{"formula": "the first transition state in the aqueous cleavage of the Si-Si bond of Si(OH)3-SiH3 (a cluster model of silicon) by OH⁻ with N(CH3)4⁺", "case": "3 further explicit waters, etchant at 1 mol/L, its parts already together, associative path; at this point: Si-O forms", "xc": "ωB97M-V/SMD//B3LYP-D4", "Si-Si Wiberg bond order (bond to the leaving group)": 0.88, "intrinsic atomic orbital charge on the central Si [e]": 1.53, "intrinsic atomic orbital charge on the leaving Si [e]": 0.26, "Si-O Wiberg bond order (forming bond)": 0.19}
{"formula": "intermediate in the aqueous oxidation of the Si-Si bond of Si(SiH3)(OH)2-SiH3 (a cluster model of silicon) by peracetic acid", "case": "3 further explicit waters, etchant at 1 mol/L, multistep oxidation; at this point: adduct", "xc": "ωB97M-V/SMD//B3LYP-D4", "Si-Si Wiberg bond order (bond to the leaving group)": 0.90, "intrinsic atomic orbital charge on the central Si [e]": 1.04, "intrinsic atomic orbital charge on the leaving Si [e]": 0.34}
{"formula": "transition state in the aqueous cleavage of the Si-Si bond of SiH3-SiH3 (a cluster model of silicon) by two HF", "case": "3 further explicit waters, etchant at 1 mol/L, its parts already together, direct path with no adduct; at this point: Si-F forms, Si-Si breaks and 5 H transfers", "xc": "ωB97M-V/SMD//B3LYP-D4", "Si-Si Wiberg bond order (bond to the leaving group)": 0.31, "intrinsic atomic orbital charge on the central Si [e]": 0.94, "intrinsic atomic orbital charge on the leaving Si [e]": -0.10, "Si-F Wiberg bond order (forming bond)": 0.50}
{"formula": "intermediate in the aqueous oxidation of the Si-Si bond of Si(GeH3)2(OH)-SiH3 (a cluster model of SiGe) by H2O2", "case": "3 further explicit waters, etchant at 1 mol/L, multistep oxidation; at this point: adduct", "xc": "ωB97M-V/SMD//B3LYP-D4", "Si-Si Wiberg bond order (bond to the leaving group)": 0.93, "intrinsic atomic orbital charge on the central Si [e]": 0.77, "intrinsic atomic orbital charge on the leaving Si [e]": 0.33}